Calculated properties

When a defect pair of an aluminum-on-lanthanum substitution and an interstitial hydrogen atom in A-type lanthanum oxide (charge 0, spin 1/2, about C1 symmetry, nucleus: H with 1 O at 0.98 Å and 3 La at 2.69 to 2.92 Å, part of the defect, 2.69 Å from the atom with the most spin) is calculated with HSE06 (remark: this charge is never the stable one; the cell is far too small for this state), the ¹H HFC Axx (principal value of smallest magnitude) is -0.28 MHz, the ¹H hyperfine parameter A2 (principal values ordered by magnitude) is -0.87 MHz and the largest-magnitude principal value of the ¹H hyperfine tensor is 1.84 MHz.